| compound | space group | system | measured | method | remark | ΔE_f [eV per atom] |
|---|---|---|---|---|---|---|
| tetragonal CsSnClI2 | P4/mmm | - | - | r²SCAN | - | -1.3 |
| cubic Ta2MoCo | Fm-3m | - | - | revPBE | doubtful: it includes the strain energy of another functional's geometry | -0.1 |
| tetragonal Mg4SiGe | P4/mmm | 1:1 superlattice | - | PET-MAD-S 1.6 (machine-learned potential) | - | -0.3 |
| In2Al2As2BiSb | Pmm2 | 2 + 2 superlattice | - | PET-OMAD-S (machine-learned potential) | - | -0.1 |
| Cs2AgAuO2 | C2/m | 1 + 1 superlattice | - | SevenNet-0 (machine-learned potential) | - | -0.8 |
| trigonal InGaSbBi | P3m1 | 3:3 superlattice | - | PET-MAD-S 1.6 (machine-learned potential) | - | -0.1 |
| Ag2CuAl | P4/mmm | - | - | GGA-PBEsol | doubtful: it includes the strain energy of another functional's geometry | -0.1 |
| Al2SbAs | Pmm2 | 3 + 3 superlattice | - | PET-MAD-S 1.6 (machine-learned potential) | - | -0.4 |
| rock-salt NaCl | Fm-3m | - | formation enthalpy -411.15 kJ/mol (298.15 K) | MACE-MPA-0 (machine-learned potential) | - | -1.9 |
| monoclinic Ta2ZrNbSi3Ge | Pm | 1:1 superlattice | - | r²SCAN | doubtful: it includes the strain energy of another functional's geometry | -0.3 |
| monoclinic W6ReMo | P2/m | 1:1 superlattice | - | PET-OMAD-S (machine-learned potential) | - | 0.0 |
| orthorhombic GaAl2PAs2 | Imm2 | - | - | PET-OMAD-S (machine-learned potential) | - | -0.4 |